Simulation summary

BaH₂TeO₂F₄ (Pmn2₁, orthorhombic), (100) surface plane, 4.1-Å-thick slab by HISS => E_vac − E_CBM 1.06 eV
CsYbI₃ (Pnma, orthorhombic), (001) surface plane, 4.2-Å-thick slab by r2SCAN => E_vac − E_CBM 2.41 eV